DFT results

| Compound | Case | Theory | Result |
|---|---|---|---|
| gaseous CaMe | name: methylcalcium | ωB97M-V//ωB97X-D3(BJ) | Ca 4s share of the extra electron's orbital in the relaxed anion 77 %; C 2p share of the extra electron's orbital in the relaxed anion 6 %; share of the extra electron's orbital in the relaxed anion that lies outside the free atoms' occupied shells 14 %; root-mean-square radius of the extra electron's orbital in the relaxed anion 3.0 Å |
| gaseous CaBr | name: calcium monobromide | ωB97M-V//ωB97X-D3(BJ) | Ca 4s share of the extra electron's orbital in the relaxed anion 86 %; share of the extra electron's orbital in the relaxed anion that lies outside the free atoms' occupied shells 10 %; root-mean-square radius of the extra electron's orbital in the relaxed anion 2.8 Å |
| gaseous CaMe2 | name: dimethylcalcium | ωB97M-V//ωB97X-D3(BJ) | Ca 4s share of the extra electron's orbital in the relaxed anion 54 %; C 2p share of the extra electron's orbital in the relaxed anion 6 %; share of the extra electron's orbital in the relaxed anion that lies outside the free atoms' occupied shells 36 %; root-mean-square radius of the extra electron's orbital in the relaxed anion 3.5 Å |
| gaseous Ca(O2CH) | name: (formato)calcium | ωB97M-V//ωB97X-D3(BJ) | Ca 4s share of the extra electron's orbital in the relaxed anion 82 %; share of the extra electron's orbital in the relaxed anion that lies outside the free atoms' occupied shells 14 %; root-mean-square radius of the extra electron's orbital in the relaxed anion 2.9 Å |